First-principles data

Compound; Space group; System; Method; Remark; Result
amorphous InGaZnO_x (In/Ga/Zn molar ratio 1/4/1); -; "O atom (bonded to 1 In and 2 Ga; 2.89 Å from the defect) at interstitial H (charge -1; as H on metal; nearest metals Ga at 1.6 Å, Ga at 2.2 Å, Ga at 3.2 Å, Ga at 3.3 Å and In at 3.4 Å)"; r²SCAN; "not checked against measurements; a learned potential made the glass; usually not the lowest form at this charge; includes a lasting rearrangement of the glass; without the cell's charged background, about 0.2 eV higher per unit of positive charge; with the core hole its sign may differ"; "initial-state chemical shift of the O 1s binding energy from its mean in the defect-free film 0.11 eV; O 1s binding energy shift without final-state effects, relative to the same atom in the absence of the defect 0.11 eV"
cubic boron nitride; -; As-for-N substitution, charge state 0, 1×10²⁰ defects per cm³; HSE06 (partly with r2SCAN force constants) + T-matrix and Boltzmann transport; the same calculation in r2SCAN missed its lab check; "LTC at room temperature with the defect modelled solely by its mass difference ΔM 371 W/m·K; phonon thermal conductivity at room temperature with defect-induced force-constant changes but no mass difference 691 W/m·K"
HCl on a fluorinated β-Ga2O3(010) slab with 2.9 terminal and 8.7 bridging F per square nanometre; -; associative (non-dissociative) adsorption at 0.73 nm⁻²; HSE06-D3//r2SCAN+rVV10; "not checked against measurements; partly dissociated, with a bond stretched by over 18%; the surface is metastable, as it has a lower form"; electronic adsorption energy ΔE_ads, exothermic negative -0.96 eV
Ta + Ta system (two neutral atoms in free space); -; state: lowest found, ratio: interaction energy / unscreened nuclear repulsion energy; scalar-relativistic r2SCAN; not checked against measurements; "screening function at an interatomic distance of 0.4 Å 0.0527; screening function at an interatomic distance of 0.45 Å 0.0413; screening function at an interatomic distance of 0.5 Å 0.0323; screening function at an interatomic distance of 0.6 Å 0.0197; screening function at an interatomic distance of 0.7 Å 0.0123; screening function at an interatomic distance of 0.8 Å 0.00786"
4H-SiC; P63mc; F on C's site next to N on C's site, 4H polytype, charge +1, spin 1/2, on the hexagonal site of C and the quasi-cubic site of C, about C1 symmetry, nucleus: Si with 3 C at 1.87 to 1.98 Å, 3.21 Å from the atom with the most spin; DD-PBE0 on HSE06 geometries; this charge is never the stable one; Voronoi spin population of the atom 0.101 electrons
hexagonal gallium mononitride; -; Fe-for-Ga substitution complexed with a N interstitial, charge -1, Cs symmetry, local vibrational mode: the 3rd highest of 3, in a phonon gap; r²SCAN; its lab check passed, but had no case like this; "harmonic vibrational frequency 468 cm-1; localised-mode wavenumber in the harmonic approximation for ¹⁵N rather than ¹⁴N on the defect's N site 461 cm-1; harmonic LVM frequency (¹⁵N instead of ¹⁴N on one atom 1.40 Å away from the defect nitrogen) 463 cm-1"
Br substituting for one Ni atom at a depth of 3.8 Å in Si-terminated NiSi2(111); -; Br displaced from the lattice site after relaxation; r2SCAN+rVV10 on rescaled rev-vdW-DF2 geometries; the same calculation in rev-vdW-DF2 missed its lab check on pure metals; ΔE_sub for μ(Br) = E(HBr gas) − ½ E(H2 gas) and μ(Ni) = E(FM solid Ni) 7.07 eV
amorphous InGaZnO_x (In/Ga/Zn molar ratio 1/3/6); -; "O atom (bonded to 2 Ga and 2 Zn; 2.97 Å from the defect) at an O vacancy holding one H (charge +1; as H on metal; the missing O was bonded to 2 Ga and 1 Zn; nearest metals Ga at 1.8 Å, Zn at 2.3 Å, Ga at 2.3 Å, Zn at 3.1 Å and Ga at 3.1 Å)"; r²SCAN; "such values missed their lab check; a learned potential made the glass"; "¹⁷O C_Q -3.23 MHz; electric field gradient asymmetry parameter 0.31"